Calculated properties

clean Ge(111)-2×2 with adatoms, reaction Si3H8(g) → Si2H5* + SiH3* (dissociative adsorption; Si2H5 goes to the Ge rest atom and SiH3 to the Ge adatom) at an adatom and the nearest rest atom (bare Ge and bare Ge), 1.66 nm² cell | rev-vdW-DF2//r²SCAN+rVV10 (remark: r2SCAN+rVV10 missed its lab check on barriers) | activation barrier (from the adsorbed state) 0.80 eV | transition-state energy (relative to the separated reactants) 0.34 eV | reverse barrier 1.44 eV | overall barrier (largest rise from any state to a later one) 0.80 eV
α-cristobalite SiO2(101) with 4.9 single silanols per nm², reaction OH* + tBuOH → OtBu* + H2O (surface group's replacement), 1.63 nm² cell | HSE06-D3(BJ)//r²SCAN+rVV10 with a ωB97M-V cluster correction (remark: not checked against measurements) | activation barrier (from the adsorbed state) 1.60 eV | transition-state energy (relative to the separated reactants) 0.66 eV | reverse barrier (from the adsorbed products) 1.47 eV
otherwise clean GaAs(111)A-2×2, reaction PH3(g) + Cl* → PH2* + HCl(g) (exchange with a surface group; the molecule's H atom bonds to the surface group's Cl atom, and the rest of the molecule stays on the surface) at a surface Ga atom, a neighbouring As bears H, 1.66 nm² cell | HSE06-D3(BJ)//r²SCAN+rVV10 (remark: not checked against measurements; the saddle may be that of another motion) | activation barrier (from the adsorbed state) 1.65 eV | transition-state energy (relative to the separated reactants) 0.83 eV | reverse barrier (from the adsorbed products) 0.15 eV | overall barrier (largest rise from any state to a later one, desorption included) 1.96 eV
diamond(111), with one H on each top C atom, etch step (*C)3CH + NF2(g) → (*C)3C• + NHF2(g) (NF2• taking H), 0.88 nm² cell | rev-vdW-DF2//r²SCAN+rVV10 (remark: r2SCAN+rVV10 missed its lab check on barriers; a state is metallic, and so sensitive to the k-mesh; semilocal DFT tends to lower or remove radicals' barriers) | activation barrier (from the adsorbed state) 0.82 eV | overall barrier (largest rise from any state to a later one, desorption included) 1.28 eV
InN(0001) with adsorbed H, reaction AlCH3(g) + H* → AlH(CH3)* (insertion in a surface bond) at a surface In atom, H coverage of 3/4 monolayer, surface supercell of 1.30 nm² | HSE06-D3(BJ)//r²SCAN+rVV10 (remark: not checked against measurements; a carrier lies partly on the slab's underside; its electronic state is in doubt) | activation barrier (from the adsorbed state) 0.58 eV
TiN(111), with a full layer of NH in the places of the next N, reaction N-Ti(NEtMe)3* + NH3 → N-Ti(NH2)(NEtMe)2* + HNEtMe (co-reactant's ligand exchange; following N-H* + Ti(NEtMe)4 → N-Ti(NEtMe)3* + HNEtMe; the grafted Ti is bonded to one N of the surface), 0.93 nm² cell | r²SCAN+rVV10 (remark: this method missed its lab check on barriers; a lower path may exist) | activation barrier (from the adsorbed state) 1.79 eV | transition-state energy (relative to the separated reactants) 1.43 eV | reverse barrier (from an intermediate) 2.40 eV | overall barrier (largest rise from any state to a later one, desorption included) 1.79 eV
Ta(110) with 3.3 Cl per nm² on its terrace, etch step *TaOCl2 + *Cl → TaOCl3(g) (the Ta is an adatom, and takes Cl from the terrace), 1.23 nm² cell | RPBE//r²SCAN+rVV10 (remark: not checked against measurements) | activation barrier 0.67 eV | reverse barrier (from an intermediate) 0.08 eV | overall barrier (largest rise from any state to a later one, desorption included) 2.31 eV
H-covered Si(001)-(2×1) with unrebonded SB step edges, apart from the reacting sites, reaction BH2* + H* → BH* + H2(g) (elimination from an adsorbed fragment; the group's H leaves with the other site's H) at two neighbouring atoms of a step's edge (Si-BH2 and Si-H), 4.73 nm² supercell | rev-vdW-DF2//r²SCAN+rVV10 (remark: not checked against measurements; a spin crossing wasn't calculated) | activation barrier 2.39 eV
hydroxylated monoclinic HfO2(-111) with 2.3 terminal and 2.3 bridging OH/nm², reaction O-H* + O-Ti(OiPr)3* → (O)2Ti(OiPr)2* + iPrOH (later ligand exchange; following O-H* + Ti(OiPr)4 → O-Ti(OiPr)3* + iPrOH; the grafted Ti is bonded to two O of the surface), 1.31 nm² supercell | HSE06-D3(BJ)//r²SCAN+rVV10 (remark: r2SCAN+rVV10 missed its lab check on barriers; a higher saddle may lie on the way; a lower path may exist) | activation barrier 1.43 eV | reverse barrier (from the adsorbed products) 0.01 eV | overall barrier (largest rise from any state to a later one, desorption included) 2.87 eV
clean GaSb(110) surface, etch step *SbH + HF(g) → F (on 1 Ga) + *SbH-H (HF splitting its H-F bond; once the site has reacted with 1 HF), cell area 1.58 nm² | RPBE//r²SCAN+rVV10 (remark: not checked against measurements) | activation barrier (from the adsorbed state) 0.84 eV | transition-state energy (relative to the separated reactants) 0.58 eV | reverse barrier 0.40 eV
chlorinated α-Al2O3 (0001) surface with 5.1 terminal Cl and 5.1 bridging OH groups per square nanometre, reaction O-H* + Ti(OiPr)4 → O-Ti(OiPr)3* + iPrOH (first ligand exchange), 1.37 nm² supercell | ωB97M-V//r²SCAN+rVV10 (remark: r2SCAN+rVV10 missed its lab check on barriers; a higher saddle may lie on the way; a lower path may exist; the saddle covers only a later part of the step) | activation barrier (from an intermediate) 3.24 eV | transition-state energy (relative to the separated reactants) 1.29 eV
β-Si3N4(0001) with 6.0 Si-H and 6.0 NH per nm², etch step (*N)2(*NH)SiH + HF(g) + HF(g) → (*N)2(*NH)SiF + HF(g) + H2(g) (HF replacing H, with a second HF as the proton's relay), 1.50 nm² cell | HSE06-D3(BJ)//r²SCAN+rVV10 with a CCSD(T) cluster correction (remark: r2SCAN+rVV10 missed its lab check on barriers) | activation barrier (from the adsorbed state) 1.92 eV | transition-state energy (relative to the separated reactants) 1.12 eV | reverse barrier (from the adsorbed products) 3.05 eV
otherwise clean (001) surface of InAs in the β2(2×4) structure, reaction AsH3(g) + Cl* → AsH2* + HCl(g) (exchange with a surface group; the molecule's H atom bonds to the surface group's Cl atom, and the rest of the molecule stays on the surface) at a surface In atom at the trench's edge, H on an adjacent As, 2.96 nm² surface cell | RPBE//r²SCAN+rVV10 (remark: not checked against measurements; the barrier may be largely the molecule's release from another site) | activation barrier (from the adsorbed state) 1.54 eV | transition-state energy (relative to the separated reactants) 1.48 eV | reverse barrier (from the adsorbed products) 0.94 eV
(10-14) MgCl2, ligand transfer Cl* + Si(CH3)3(NMe2) → NMe2* + SiCl(CH3)3, which hands NMe2 to a top Mg atom (originally bonded to 5 Cl), 1.56 nm² supercell | r²SCAN+rVV10 (remark: this method missed its lab check on barriers) | activation barrier (from the adsorbed state) 2.34 eV | transition-state energy (relative to the separated reactants) 1.28 eV | reverse barrier (from the adsorbed products) 0.17 eV
bare Co(0001), reaction WF4* → WF3* + F* (further dissociation; following WF6 → WF5* + F* and then WF5* → WF4* + F*; the grafted W is bonded to five Co of the surface), 0.84 nm² cell | rev-vdW-DF2//r²SCAN+rVV10 (remark: not checked against measurements; a higher saddle may lie on the way) | activation barrier 1.20 eV | reverse barrier 0.16 eV
(111) CaF2, ligand transfer F* + Hhfac → hfac* + HF, which hands hfac to a top Ca atom (originally bonded to 7 F), 1.52 nm² supercell | rev-vdW-DF2//r²SCAN+rVV10 (remark: r2SCAN+rVV10 missed its lab check on barriers; a lower path may exist; no saddle was found) | activation barrier (from the adsorbed state) 0.95 eV
non-crystalline HfF4, ligand transfer F* + SOCl2 → Cl* + SOFCl, which hands Cl to a top Hf atom (originally bonded to 6 F), 1.39 nm² supercell | ωB97M-V//r²SCAN+rVV10 (remark: r2SCAN+rVV10 missed its lab check on barriers; a lower path may exist; one site of one small amorphous model; the barrier may be largely the molecule's release from another site) | activation barrier (from the adsorbed state) 0.83 eV | transition-state energy (relative to the separated reactants) -0.23 eV | reverse barrier (from the adsorbed products) 0.19 eV | overall barrier (largest rise from any state to a later one, desorption included) 1.08 eV
Si0.5Ge0.5(100), with OH on each dimer's Si and H on its Ge, on alternate sides of the row, etch step (*Ge)2(*GeH)Si(OH) + H2O(g) → (*Ge)(*GeH)Si(OH)2 + *GeH (H2O breaking the Si-Ge back bond), at the Si that starts bonded to O at 1.66, Ge at 2.38, Ge at 2.39 and Ge at 2.46 Å, whose 2.39 Å bond breaks, 1.22 nm² cell | rev-vdW-DF2//r²SCAN+rVV10 (remark: r2SCAN+rVV10 missed its lab check on barriers; one random arrangement of the alloy) | activation barrier (from the adsorbed state) 1.40 eV | transition-state energy (relative to the separated reactants) 0.80 eV | reverse barrier 1.18 eV
clean InSb(110), reaction Ga(CH3)3(g) → Ga(CH3)2* + CH3* (dissociative adsorption; Ga(CH3)2 goes to the Sb atom and CH3 to the In atom) at two bonded surface atoms (bare In and bare Sb), 1.80 nm² cell | ωB97M-V//r²SCAN+rVV10 (remark: r2SCAN+rVV10 missed its lab check on barriers) | activation barrier (from the adsorbed state) 0.26 eV | transition-state energy (relative to the separated reactants) -0.45 eV | reverse barrier 0.58 eV | overall barrier (largest rise from any state to a later one) 0.26 eV
otherwise clean GaN(10-10), reaction Al(CH3)2* + H* → AlCH3* + CH4(g) (elimination from an adsorbed fragment; the group's CH3 leaves with the other site's H) at two bonded surface atoms (Ga-H and N-Al(CH3)2), 1.32 nm² cell | RPBE//r²SCAN+rVV10 (remark: not checked against measurements; the surface rearranged as it relaxed) | activation barrier (from the start of the path) 1.86 eV | reverse barrier (from the adsorbed products) 1.22 eV
Ru(10-10) with its terrace covered by 6.5 Cl per nm², etch step *RuCl3 + *Cl → RuCl4(g) (the Ru is an adatom, and takes Cl from the terrace), 0.92 nm² supercell | rev-vdW-DF2//r²SCAN+rVV10 (remark: not checked against measurements; its electronic state is in doubt; r2SCAN+rVV10's magnetism here may be an artefact) | activation barrier 0.49 eV | reverse barrier (from the adsorbed products) 0.37 eV
fluorinated bixbyite In2O3(111), with 3.4 F per nm², ligand transfer F* + Al(CH3)3 → CH3* + AlF(CH3)2, which hands CH3 to a top In atom (originally bonded to 3 O and 3 F; already with 2 CH3 in place of as many F; already 2.7 Å from its original site), 1.78 nm² cell | ωB97M-V//r²SCAN+rVV10 (remark: r2SCAN+rVV10 missed its lab check on barriers; a higher saddle may lie on the way; the reagent may bind far more strongly at the surface's O) | activation barrier (from the adsorbed state) 0.87 eV
fluorinated β-Ga2O3 (010) surface with an F coverage of 11.6 nm⁻², ligand transfer F* + TiBr4 → Br* + TiFBr3, which hands Br to a top Ga atom (originally bonded to 3 F and 2 O), 1.37 nm² supercell | RPBE//r²SCAN+rVV10 (remark: r2SCAN+rVV10 missed its lab check on barriers; a higher saddle may lie on the way; the surface is metastable, as it has a lower form) | activation barrier (from the adsorbed state) 0.20 eV | transition-state energy (relative to the separated reactants) 0.28 eV | reverse barrier (from the adsorbed products) 0.05 eV
wurtzite ZnO(10-10) surface, hydroxylated to 3.0 terminal OH nm⁻² and 3.0 bridging OH nm⁻², with 3.0 H2O nm⁻², reaction O-H* + Ta(NMe2)5 → O-Ta(NMe2)4* + HNMe2 (first ligand exchange), 1.34 nm² supercell | r²SCAN+rVV10 (remark: this method missed its lab check on barriers; a barrierless path may exist; crowded by its periodic images) | activation barrier (from the adsorbed state) 0.05 eV | transition-state energy (relative to the separated reactants) -1.04 eV | reverse barrier (from the adsorbed products) 0.34 eV